Calculated properties

Within HSE06 with spin–orbit coupling, hole carriers in PbO2 in C2/m is found to have a peak relaxation-time-normalized power factor at 300 K of 20 ×10¹⁰ W/(m K² s), a peak relaxation-time-normalized power factor at 600 K of 34 ×10¹⁰ W/(m K² s) and a peak relaxation-time-normalized power factor at 900 K of 35 ×10¹⁰ W/(m K² s).
Within r2SCAN with spin–orbit coupling, V2MnIr3 in Cmmm is found to have a V orbital magnetic moment (spin quantization axis along b) of -0.004 μ_B.
Zr3NiIrPtAl3 in P-6 was studied in DFT (r2SCAN), where its electric field gradient Vzz at Pt equals 42.1 ×10²¹ V/m² and its quadrupole asymmetry parameter for platinum equals 0.00.
Ir-193 Moessbauer spectrometry of CaIrGe in P4/nmm was studied in DFT (r2SCAN), where its ΔEQ(Ir) equals 1.06 mm/s, its electric field gradient Vzz at Ir equals 6.87 ×10²¹ V/m² and its quadrupole asymmetry parameter for iridium equals 0.00.
Within DFT (r2SCAN), BaH2SiP4O14 in P-1 (calculated at 600 K) is found to have a phonon frequency at 50% of cumulative κ_lat (grain size 100 nm) of 115 1/cm.
KLi2Au2As2 in R-3m was studied in DFT (r2SCAN), where its quadrupole asymmetry parameter for gold equals 0.00, its abs(CQ) for Au equals 331 MHz and its max. NQR freq. (Au) equals 165 MHz.
Ti3Au2In3 in P-62m was studied in DFT (r2SCAN), where its electric field gradient Vzz at Au equals -0.98 ×10²¹ V/m² and its quadrupole asymmetry parameter for gold equals 0.90.
Within r2SCAN with spin–orbit coupling, FeNi2RhN in P4/mmm is found to have a magneto-crystalline anisotropy energy density K_MCA of 1.58 MJ/m³, a magnetic anisotropy energy (MAE) of 0.18 meV per magnetic atom, a μ₀H_K of 3.6 T, a magnetic hardness parameter of 1.28 and a theoretical (BH)_max of 240 kJ/m³.